monoclinic Y2ScPt6Pd3 (space group C2/m, monoclinic) / LDA (remark: doubtful: it includes the strain energy of another functional's geometry) / energy of mixing from YPt2Pd and ScPt2Pd in the P4/mmm structure: 9.563 meV/atom